Pca2_1 HfO₂ (001) slab in vacuum (6 cation layers), polar axis along c, 2 × (O → 2 F) per face per 26 Å² cell, face polarity as cut; r2SCAN+rVV10 (remark: not checked against measurements; the film left that phase as it relaxed, and what it became depends on the search; the k-mesh can miss a band edge); ionization potential (IP) on the positive-polarization side 7.75 eV; ionization energy of the negative polar surface 7.75 eV; P+ surface electron affinity 3.05 eV; EA (negative polar face) 3.05 eV; calculated electronic band gap (counting any surface states) 4.7 eV
a free-standing (101) film of 6 cation layers cut from polar orthorhombic (Pca21) ZrO2, polar axis c, with 1 × (OH⁻ added on the positive face and H⁺ added on the negative face) per 37 Å² cell; HSE06 on r2SCAN+rVV10 geometries (remark: not checked against measurements; sensitive to the arrangement of H; the k-mesh can miss a band edge); ionization potential (IP) on the positive-polarization side 6.86 eV; ionization energy of the negative polar surface 6.83 eV; P+ surface electron affinity 1.69 eV; EA (negative polar face) 1.66 eV; calculated electronic band gap (counting any surface states) 5.2 eV
vacuum-separated Hf₀.₅Zr₀.₅O₂ (1̄01) slab containing 5 cation layers and constructed from the monoclinic structure (space group P21/c), plane-by-plane Hf/Zr ordering, uncovered surfaces; one-shot HSE06 on r2SCAN+rVV10 orbitals and geometries (remark: this method missed its lab check; the k-mesh can miss a band edge); ionization energy (IE) from the bulk VBM to the higher of the two faces' vacuum levels 7.84 eV; bulk-referenced ionization potential on the side with the lower vacuum level 7.79 eV